Calculated properties

## rhombohedral BiRuO3 (R3c)
r2SCAN results
remark: doubtful
average DOS within approximately ±0.4 eV of the Fermi level: 0.603 states/eV per atom

## cubic Mg3Ni20B6 (Fm-3m)
RPBE results
remark: doubtful
average DOS within approximately ±0.4 eV of the Fermi level: 0.748 states/eV per atom

## trigonal TiPtSe2Te2 (P3m1), Bi_Te (site 2 of 4), 25% Bi
PBE+D3(BJ) results
average DOS within approximately ±0.4 eV of the Fermi level: 0.461 states/eV per atom

## MoTe2, sheet
PBE results
average DOS within approximately ±0.4 eV of the Fermi level: 0.289 states/eV per atom